1. gaseous RuCp(SiH3)(CO)2, name: dicarbonyl(cyclopentadienyl)(silyl)ruthenium: ωB97X-D3(BJ) shortest Ru–C bond length (central atom to ligand) 1.868 Å, longest center-to-ligand Ru–C distance 2.263 Å, interatomic distance d(Ru-Si) 2.359 Å, C–Ru–C valence angle 91 deg, angle between the Ru–C bond and the Ru–Cp centroid vector 131 deg, C-Ru-Si bond angle 85 deg
2. a-InGaZnO4 at a low density of 5.53 g/cm³, Ga atom (bonded to 4 O; 2.50 Å from the defect) at interstitial H (charge -1; as a hydroxyl; nearest metals In at 2.5 Å, Ga at 2.5 Å, Ga at 2.6 Å, Zn at 2.6 Å and In at 3.1 Å): LAK on r2SCAN geometries (remark: such values missed their lab check; a learned potential made the glass; metals trap two of the electrons, and in HSE06 such forms are almost never as stable as charge +1; includes a lasting rearrangement of the glass; the sign means little, as η is near 1) ⁷¹Ga quadrupole coupling C_Q (eQV_zz/h) 23.6 MHz